Computed values

Pb4ZnSnTe6 in P-3m1, trigonal by GGA-PBE → formation energy -0.3 eV/atom
Ca2Y2CSb2 in P-6m2, hexagonal by PET-MAD-S 1.6 (machine-learned potential) → formation energy -0.6 eV/atom
AuGaO2 in P3m1 by SevenNet-0 (machine-learned potential) → formation energy -0.8 eV/atom
TaW3Se5Te3 in Pm, monoclinic by LDA → formation energy -0.4 eV/atom
HfZr2SiO8 in Amm2, orthorhombic by r²SCAN → formation energy -3.4 eV/atom
Sc2PbZrO6 in Pmn2_1, orthorhombic by GGA-PBE → formation energy -3.0 eV/atom
CuZnO2 in P3m1, trigonal by optB86b-vdW (remark: doubtful: it includes the strain energy of another functional's geometry) → formation energy -1.0 eV/atom
SrBiMnO4 in C2, monoclinic by PBE+U → formation energy -2.1 eV/atom
Na2Bi2S3Se in Imm2 by LDA → formation energy -0.9 eV/atom
ordered ReS1.5Te0.5 in Imm2, orthorhombic by LDA (remark: doubtful: it includes the strain energy of another functional's geometry) → formation energy -0.4 eV/atom
K2PbSiO4 in Pmmm, orthorhombic by SevenNet-0 (machine-learned potential) (remark: doubtful: it includes the strain energy of another functional's geometry) → formation energy -1.3 eV/atom
ordered HgS0.5Se0.5 in Cc, monoclinic by PET-OMat-S+D3(BJ) (machine-learned potential) → formation energy -0.2 eV/atom